Computed values

## gas-phase reaction GeH2(py) → GeH2 + pyridine, py: pyridine
ωB97M(2)//PBE0-D3(BJ) results
remark: not checked against measurements
ΔH_diss(298 K) of the bond: 108.4 kJ mol⁻¹

## gas-phase reaction W(CO)5(SMe2) → W(CO)4(SMe2) + CO
ωB97M(2)//PBE0-D3(BJ) results
remark: this method missed its lab check
ΔH_diss(298 K) of the bond: 180.0 kJ mol⁻¹

## gas-phase reaction Hf(NMe2)3(OiPr) → Hf(NMe2)3 + OiPr
r²SCAN-D4//PBE0-D3(BJ) results
remark: not checked against measurements
ΔH_diss(298 K) of the bond: 487.5 kJ mol⁻¹

## gas-phase reaction WF5 → WF4 + F
ωB97M(2)//PBE0-D3(BJ) results
ΔH_diss(298 K) of the bond: 439.6 kJ mol⁻¹

## gas-phase reaction InF3(SMe2) → InF3 + Me2S
r²SCAN-D4//PBE0-D3(BJ) results
remark: this method missed its lab check
ΔH_diss(298 K) of the bond: 129.4 kJ mol⁻¹

## gas-phase reaction Co(C2Me2)(CO)2(NO) → Co(CO)2(NO) + butyne, C2Me2: 2-butyne, butyne: 2-butyne
ωB97M(2)//PBE0-D3(BJ) results
remark: this method missed its lab check; the functionals disagree widely; far from the other functionals
ΔH_diss(298 K) of the bond: 177.2 kJ mol⁻¹

## gas-phase reaction La(NHtBu)3 → La(NHtBu)2 + NHtBu
CCSD(T)//PBE0-D3(BJ) results
remark: not checked against measurements
ΔH_diss(298 K) of the bond: 367.7 kJ mol⁻¹

## gas-phase reaction Si(OH)2 → Si(OH) + OH
PBE0-D3(BJ) results
remark: not checked against measurements
ΔH_diss(298 K) of the bond: 507.0 kJ mol⁻¹
ΔS of reaction at T = 298 K and p = 1 bar: 152 J/(mol K)

## the gas-phase reaction SnH3(SiH3) → SnH2(SiH3) + H
ωB97M(2)//PBE0-D3(BJ) results
ΔH_diss(298 K) of the bond: 311.7 kJ mol⁻¹

## gas-phase reaction GaCl2(NCO) → GaCl2 + NCO
ωB97M(2)//PBE0-D3(BJ) results
remark: not checked against measurements
ΔH_diss(298 K) of the bond: 407.7 kJ mol⁻¹

## the gas-phase reaction ZrBr(OMe)3 → Zr(OMe)3 + Br
CCSD(T)//PBE0-D3(BJ) results
remark: not checked against measurements
ΔH_diss(298 K) of the bond: 436.3 kJ mol⁻¹

## gas-phase reaction Zr(NEt2)4 → Zr(NEt2)3 + NEt2
PBE0-D3(BJ) results
remark: not checked against measurements
ΔH_diss(298 K) of the bond: 352.5 kJ mol⁻¹
ΔS of reaction at T = 298 K and p = 1 bar: 208 J/(mol K)

## gas-phase reaction MoCl5I → MoCl5 + I
CCSD(T)//PBE0-D3(BJ) results
ΔH_diss(298 K) of the bond: -6.2 kJ mol⁻¹

## gas-phase reaction InH2(hmds) → InH2 + hmds, hmds: bis(trimethylsilyl)amido
ωB97M(2)//PBE0-D3(BJ) results
remark: not checked against measurements
ΔH_diss(298 K) of the bond: 354.1 kJ mol⁻¹

## gas-phase reaction Hf(NMe2)3(NC4H8) → Hf(NMe2)3 + NC4H8, NC4H8: pyrrolidino
ωB97M(2)//PBE0-D3(BJ) results
remark: not checked against measurements
ΔH_diss(298 K) of the bond: 395.0 kJ mol⁻¹

## gas-phase reaction Hf(vinyl)(OMe)3 → Hf(OMe)3 + vinyl
ωB97M-V//PBE0-D3(BJ) results
remark: not checked against measurements
ΔH_diss(298 K) of the bond: 359.9 kJ mol⁻¹
Gibbs free energy change of the reaction at 298 K and 1 bar: 300 kJ mol⁻¹
Gibbs free energy change of the reaction at 500 K and 1 bar: 257 kJ mol⁻¹
Gibbs free energy change of the reaction at 700 K and 1 bar: 215 kJ mol⁻¹

## gas-phase reaction BaI2 → BaI + I
r²SCAN-D4//PBE0-D3(BJ) results
remark: not checked against measurements
ΔH_diss(298 K) of the bond: 364.7 kJ mol⁻¹

## gas-phase reaction InCl2(NEt2) → InCl2 + NEt2
ωB97M-V//PBE0-D3(BJ) results
remark: not checked against measurements
ΔH_diss(298 K) of the bond: 231.7 kJ mol⁻¹
Gibbs free energy change of the reaction at 298 K and 1 bar: 178 kJ mol⁻¹
Gibbs free energy change of the reaction at 500 K and 1 bar: 140 kJ mol⁻¹
Gibbs free energy change of the reaction at 700 K and 1 bar: 102 kJ mol⁻¹

## the gas-phase reaction Se(OH)2 → Se(OH) + OH
r²SCAN-D4//PBE0-D3(BJ) results
remark: not checked against measurements
ΔH_diss(298 K) of the bond: 280.5 kJ mol⁻¹

## gas-phase reaction GeMe3(OCH2CF3) → GeMe3 + OCH2CF3
PBE0-D3(BJ) results
remark: not checked against measurements
ΔH_diss(298 K) of the bond: 385.7 kJ mol⁻¹
ΔS of reaction at T = 298 K and p = 1 bar: 189 J/(mol K)

## gas-phase reaction MnI(CO)5 → Mn(CO)5 + I
ωB97M(2)//PBE0-D3(BJ) results
ΔH_diss(298 K) of the bond: 226.6 kJ mol⁻¹

## the gas-phase reaction IrCp(CO)(NH3) → IrCp(CO) + NH3
CCSD(T)//PBE0-D3(BJ) results
remark: not checked against measurements; a ground state's spin is unsure
ΔH_diss(298 K) of the bond: 155.6 kJ mol⁻¹

## gas-phase reaction GaH2(OiPr) → GaH(OiPr) + H
ωB97M(2)//PBE0-D3(BJ) results
remark: not checked against measurements
ΔH_diss(298 K) of the bond: 335.5 kJ mol⁻¹

## gas-phase reaction BiCl2(OEt) → BiCl2 + OEt
r²SCAN-D4//PBE0-D3(BJ) results
remark: not checked against measurements
ΔH_diss(298 K) of the bond: 240.0 kJ mol⁻¹